Simulation summary

VBa<sub>4</sub>O<sub>6</sub> (space group R-3c) / r2SCAN / magnetic moment 0.09 μ_B/atom
Sr2ZrRuO6 (space group I4/m), -4.5% biaxial strain in the (001) plane / HSE06 / magnetic moment 0.20 μ_B/atom
CuH<sub>4</sub>CoO<sub>4</sub> (space group P-1), [100] axis strained uniaxially by +0.8% / rVV10 / magnetic moment 0.40 μ_B/atom
AuCrO2 (space group C2/m) / RPBE / magnetic moment 0.00 μ_B/atom